ωB97M-V with measured sublimation enthalpies gives the reaction Ru(dmbd)(CO)3(g) + 6 NH3(g) → Ru(s) + 6 HCN(g) + 3 CO(g) + 11 H2(g) (dmbd: 2,3-dimethylbutadiene) (remark: this method missed its lab check) a reaction enthalpy at 298 K of 12.80 eV.

ωB97M(2) with measured sublimation enthalpies gives the reaction Mo(PF3)6(g) + 18 H2(g) → Mo(s) + 6 PH3(g) + 18 HF(g) (remark: the same calculation in ωB97M-V missed its lab check) a reaction enthalpy at 298 K of 11.47 eV.

CCSD(T) with measured sublimation enthalpies predicts that the reaction Rh(CH2CHCH2)3(g) + 9/2 N2H4(g) → Rh(s) + 9 HCN(g) + 12 H2(g) has a reaction enthalpy at 298 K of 5.17 eV.